Formula & System & Theory & Remark & Result \\
\hline
gas-phase reaction AlH2(CH3CH(CH3)O) → AlH2(CH3) + CH3CHO & - & RPBE//PBE0-D3(BJ) & not checked against measurements & Δ_rH(298 K) 127.6 kJ/mol \\
gas-phase reaction Si(NHEt)(NMe2)3 → Si(NH2)(NMe2)3 + C2H4 & - & r2SCAN-D4//PBE0-D3(BJ) & not checked against measurements & ΔH_rxn at 298 K 73.2 kJ/mol \\
the gas-phase reaction AlH2(N(CH3)2) → AlH2(CH3NCH2) + H & - & optB88-vdW//PBE0-D3(BJ) & not checked against measurements & Δ_rH(298 K) 363.7 kJ/mol \\
gas-phase silylation IrCp(CO)2 + SiH4 → Ir(SiH3)(CO)2 + CpH & - & r2SCAN-D4//ωB97X-D3(BJ) & not checked against measurements & Δ_rH(298 K) 136.4 kJ/mol \\
gas-phase reaction Si(CH3)3(N(CH3)2) → Si(CH3)3(NCH3) + CH3 & - & ωB97M(2)//PBE0-D3(BJ) & - & Δ_rH(298 K) 358.0 kJ/mol \\
the gas-phase reaction Sc(OtBu)3 + NH3 → Sc(NH2)(OtBu)2 + tBuOH & - & ωB97M(2)//PBE0-D3(BJ) & not checked against measurements & ΔH_rxn at 298 K 79.6 kJ/mol \\
vapor-phase conversion of B(CH3)3 and Si2H6 into BH(CH3)2 and CH3SiH2SiH3 by exchange of ligands & - & PW6B95-D3(BJ)//ωB97X-D3(BJ) & not checked against measurements & Δ_rH(298 K) 12.1 kJ/mol \\
gas-phase reaction Co(Me-amd)2 → CoH(Me-amd) + CH3NC(CH3)NCH2 & Me-amd: N,N'-dimethylacetamidinate & r2SCAN+rVV10//PBE0-D3(BJ) & not checked against measurements; a ground state's spin is unsure & Δ_rH(298 K) 273.4 kJ/mol \\
gas-phase reaction GeI4 + HF → GeFI3 + HI & - & PBE0-D3(BJ) & - & ΔH_rxn at 298 K 33.4 kJ/mol; entropy change of the reaction at 298 K and 1 bar 21 J/(mol K) \\
gas-phase abstraction Ir(EtCp)(chd) + OH → Ir(cyclo[CH2CHCHCHCHCH])(EtCp) + H2O & chd: 1,3-cyclohexadiene & PW6B95-D3(BJ)//ωB97X-D3(BJ) & the same calculation in ωB97M-V missed its lab check on transition metals' reaction enthalpies & Δ_rH(298 K) -119.6 kJ/mol \\
gas-phase reaction TaHI4 → TaI3 + HI & - & ωB97M-V//PBE0-D3(BJ) & not checked against measurements; unsure, as CCSD(T) disagrees & ΔH_rxn at 298 K 214.5 kJ/mol; Gibbs free energy change of the reaction at 298 K and 1 bar 163 kJ/mol; Gibbs free energy change of the reaction at 500 K and 1 bar 127 kJ/mol; Gibbs free energy change of the reaction at 700 K and 1 bar 91 kJ/mol \\
gas-phase reaction CH3CH2I → C2H4 + HI & - & optB88-vdW//PBE0-D3(BJ) & not checked against measurements & Δ_rH(298 K) 88.5 kJ/mol \\
bimolecular gas-phase abstraction step H + MoO2Cl2 → MoO2Cl + HCl & - & CCSD(T)//ωB97X-D3(BJ) & the same calculation in ωB97M-V missed its lab check on transition metals' reaction enthalpies & Δ_rH(298 K) -22.6 kJ/mol \\
the gas-phase reaction Ge(OtBu)4 → Ge(OH)(OtBu)3 + Me2C=CH2 & - & PBE0-D3(BJ) & not checked against measurements & ΔH_rxn at 298 K 69.2 kJ/mol; entropy change of the reaction at 298 K and 1 bar 212 J/(mol K) \\
gas-phase reaction RuO3 → RuO + O2 & - & CCSD(T)//PBE0-D3(BJ) & not checked against measurements; a large T1 diagnostic; spin-orbit coupling is treated only roughly; the program warned about an electronic state & Δ_rH(298 K) 492.6 kJ/mol \\
vapor-phase conversion of MoO2Cl2 and SiH(CH3)3 into MoH(O)2Cl and SiCl(CH3)3 by exchange of ligands & - & r2SCAN-D4//ωB97X-D3(BJ) & not checked against measurements & Δ_rH(298 K) 23.8 kJ/mol \\
gas-phase reaction Mg(NEtMe)2 → MgH(NEtMe) + MeN=CHMe & - & ωB97M-V//PBE0-D3(BJ) & not checked against measurements & ΔH_rxn at 298 K 119.0 kJ/mol; Gibbs free energy change of the reaction at 298 K and 1 bar 67 kJ/mol; Gibbs free energy change of the reaction at 500 K and 1 bar 28 kJ/mol; Gibbs free energy change of the reaction at 700 K and 1 bar -11 kJ/mol \\
gas-phase reaction SiCl3(StBu) → SiCl3(SH) + Me2C=CH2 & - & r2SCAN-D4//PBE0-D3(BJ) & not checked against measurements & ΔH_rxn at 298 K 78.1 kJ/mol \\
gas-phase reaction Ru(C2H5)Cp(CO)2 + cyclo[NHSiH2NHSiH2] → Ru(cyclo[NSiH2NHSiH2])Cp(CO)2 + C2H6 & second reactant: a molecular model of a silazane ring of two Si; surface modeled: silicon nitride & ωB97M-V//ωB97X-D3(BJ) & not checked against measurements; a structure keeps a stray imaginary mode & Δ_rH(298 K) -2.9 kJ/mol; molar Gibbs energy change on reaction at 100 °C and a pressure of 1 bar 5.9 kJ/mol; molar Gibbs energy change on reaction at 200 °C and a pressure of 1 bar 9.1 kJ/mol; molar Gibbs energy change on reaction at 300 °C and a pressure of 1 bar 12.6 kJ/mol; molar Gibbs energy change on reaction at 400 °C and a pressure of 1 bar 16.2 kJ/mol \\
gas-phase reaction MoOF4 + HCl → MoOClF3 + HF & - & ωB97M-V//ωB97X-D3(BJ) & this method missed its lab check on transition metals' reaction enthalpies & Δ_rH(298 K) 23.6 kJ/mol; molar Gibbs energy change on reaction at 100 °C and a pressure of 1 bar 20.1 kJ/mol; molar Gibbs energy change on reaction at 200 °C and a pressure of 1 bar 19.2 kJ/mol; molar Gibbs energy change on reaction at 300 °C and a pressure of 1 bar 18.2 kJ/mol; molar Gibbs energy change on reaction at 400 °C and a pressure of 1 bar 17.3 kJ/mol \\
gas-phase reaction SiH2(NEt2)2 + NH3 → SiH2(NH2)(NEt2) + HNEt2 & - & ωB97M(2)//PBE0-D3(BJ) & not checked against measurements & ΔH_rxn at 298 K 1.8 kJ/mol \\
vapor-phase conversion of SnCl4 and SiH2I2 into SnCl3I and SiH2ClI by exchange of ligands & - & CCSD(T)//ωB97X-D3(BJ) & not checked against measurements & Δ_rH(298 K) -35.9 kJ/mol \\
gas-phase oxidative addition MoCp(CO)(NO) + H2O → MoHCp(OH)(CO)(NO) & - & PBE0-D3(BJ)//ωB97X-D3(BJ) (ωB97X-V for some structures) & the same calculation in ωB97M-V missed its lab check on transition metals' reaction enthalpies & Δ_rH(298 K) -69.1 kJ/mol \\
gas-phase reaction RhF3 + SiH4 → RhHF2 + SiH3F & - & r2SCAN-D4//PBE0-D3(BJ) & not checked against measurements & ΔH_rxn at 298 K -180.5 kJ/mol \\